DFT results

Formula	Symmetry	Theory	Bulk modulus [GPa]	lab value
rock salt gallium monoarsenide	-	r2SCAN meta-GGA	84	GaAs (F-43m): bulk modulus = 75.5 GPa (300 K, adiabatic)
Al2Ni3Co3Nb4	#6	DFT (PBEsol)	216	-